Calculated properties

r²SCAN run on HfZrO4 (Cmmm), Fe on Hf's site finished: QTAIM charge of the Fe atom with the defect in the +1 charge state = 2.01 e, QTAIM charge of the Fe atom with the defect in the 0 charge state = 1.98 e, QTAIM charge of the Fe atom with the defect in the -1 charge state = 1.92 e, QTAIM charge of the Fe atom with the defect in the -2 charge state = 1.49 e, QTAIM charge of the Fe atom with the defect in the -3 charge state = 1.32 e
r²SCAN run on alpha-Ga2O3 (R-3c), Fe on Ga's site (remark: this charge state isn't settled) finished: QTAIM charge of the Fe atom with the defect in the +1 charge state = 1.94 e
r²SCAN run on tetragonal ordered Ge0.25Si0.75 (P-4m2), Fe_{i}, ordered alloy (remark: may be far off, from a poor partition) finished: QTAIM charge of the Fe atom with the defect in the +1 charge state = 0.42 e, QTAIM charge of the Fe atom with the defect in the 0 charge state = 0.22 e
r²SCAN run on t-zirconium(IV) oxide, Fe_{i} (remark: this charge state isn't settled) finished: QTAIM charge of the Fe atom with the defect in the +2 charge state = 1.18 e
r²SCAN run on monoclinic Al3YN4 (Cm), Fe_{Al}, atomically ordered alloy, substitution at the 2a Wyckoff site, 4 neighbouring N atoms, average site–N distance 1.96 Å finished: QTAIM charge of the Fe atom with the defect in the +3 charge state = 1.48 e, QTAIM charge of the Fe atom with the defect in the +2 charge state = 1.48 e, QTAIM charge of the Fe atom with the defect in the +1 charge state = 1.46 e, QTAIM charge of the Fe atom with the defect in the 0 charge state = 1.44 e, QTAIM charge of the Fe atom with the defect in the -1 charge state = 1.07 e
r²SCAN run on aluminium nitride, Fe_{i} finished: QTAIM charge of the Fe atom with the defect in the +3 charge state = 1.00 e, QTAIM charge of the Fe atom with the defect in the +2 charge state = 0.68 e, QTAIM charge of the Fe atom with the defect in the +1 charge state = 0.36 e, QTAIM charge of the Fe atom with the defect in the 0 charge state = -0.27 e, QTAIM charge of the Fe atom with the defect in the -1 charge state = -0.91 e
r²SCAN run on hawleyite (cadmium monosulfide), Fe_{Cd} finished: QTAIM charge of the Fe atom with the defect in the +1 charge state = 1.30 e, QTAIM charge of the Fe atom with the defect in the 0 charge state = 1.11 e
HSE run on Fe_W with adjacent adsorbed H in monolayer 2H-WSe2 without substrate (remark: the same atoms are lower as another defect; such sites, shapes and spins missed their lab check) finished: Bader net charge on iron in charge state -1 = 0.99 e, nearest-neighbour H–Se distance in charge state -1 = 1.49 Å, vertical height of H above the outermost atomic layer of the monolayer, charge state -1 = 1.15 Å, Bader net charge on hydrogen in charge state -1 = -0.09 e, μ_spin, net, at charge -2 = 5 μB, nearest-neighbour Fe–Se distance in charge state -2 = 2.47 Å
r²SCAN+rVV10 run on molybdenite (moly disulfide) (P63/mmc), Fe_{Mo} (remark: this charge state isn't settled) finished: QTAIM charge of the Fe atom with the defect in the 0 charge state = 0.88 e
r²SCAN run on zincblende aluminum monophosphide, Fe_{i} finished: QTAIM charge of the Fe atom with the defect in the +2 charge state = 0.71 e, QTAIM charge of the Fe atom with the defect in the +1 charge state = 0.49 e, QTAIM charge of the Fe atom with the defect in the 0 charge state = 0.19 e
r²SCAN run on zinc monoselenide, Fe_{Zn} finished: QTAIM charge of the Fe atom with the defect in the +1 charge state = 1.14 e, QTAIM charge of the Fe atom with the defect in the 0 charge state = 0.98 e, QTAIM charge of the Fe atom with the defect in the -1 charge state = 0.64 e
r²SCAN run on ScAl7N8 (Cm), interstitial Fe, an ordered alloy finished: QTAIM charge of the Fe atom with the defect in the +3 charge state = 1.02 e, QTAIM charge of the Fe atom with the defect in the +2 charge state = 0.71 e, QTAIM charge of the Fe atom with the defect in the +1 charge state = 0.47 e, QTAIM charge of the Fe atom with the defect in the 0 charge state = -0.19 e, QTAIM charge of the Fe atom with the defect in the -1 charge state = -0.65 e
r²SCAN+rVV10 run on FeCl2(10-14), top Fe atom (originally bonded to 5 Cl) carrying 1 H (the surface has 1 Cl fewer), 1.50 nm² cell (remark: a structure isn't fully relaxed) finished: Bader net atomic charge (NAC) of Fe = 1.25 e, outward relaxation of the Fe atom = -0.38 Å, minimum bond length of the Fe atom to the surface = 2.30 Å, number of surface atoms still bonded to the Fe atom = 4
r²SCAN run on rhombohedral IGZO (R3m), Fe_{i} (remark: the guest may have taken a host atom's site) finished: QTAIM charge of the Fe atom with the defect in the +3 charge state = 1.77 e
r²SCAN run on cubic boron monophosphide, Fe_{B} (remark: this charge state isn't settled) finished: QTAIM charge of the Fe atom with the defect in the -1 charge state = 0.19 e
r²SCAN+rVV10 run on alpha-GeTe (R3m), Fe on Ge's site finished: QTAIM charge of the Fe atom with the defect in the 0 charge state = 0.77 e, QTAIM charge of the Fe atom with the defect in the -1 charge state = 0.55 e